| Formula | System | Method | Remark | Result |
|---|---|---|---|---|
| pristine hexagonal La₂O₃(0001) | - | HSE06 ΔSCF on r2SCAN+rVV10 geometries | its lab check passed, but had no case like this; the substrate's O line converged slowly | binding energy Eb of the 1s level of interior oxygen approximately 5 Å deep (with respect to the vacuum level, aligned to one measured peak) 533.09 eV |
| amorphous SiO₂ with 4.1 OH groups/nm² | O atom (in C4H11O3Si; bonded to C and Si; accepting an H bond from O) of the adsorbed product of the step O-Si(OEt)3* + H2O → O-Si(OH)(OEt)2* + EtOH (earlier: Si(OEt)4 binds at O-H and loses OEt as EtOH), coverage 0.69 per nm² | HSE06 ΔSCF on r2SCAN+rVV10 geometries | its lab check passed, but had no case like this; one small patch, and a learned potential made the glass; the surface is metastable, as it has a lower form; the product may have lower forms | O 1s BE (vs. E_vac of the adsorbate-free surface, one-point calibration to experiment) 538.07 eV; O 1s chemical shift referenced to the substrate's own O 1s line -0.10 eV |